Within WC, GePb(110) surface [F-43m, cubic] (thickness t = 13.6 Å) (remark: doubtful: it includes the strain energy of another functional's geometry) is found to have a surface energy per unit area of 0.59 J/m^2.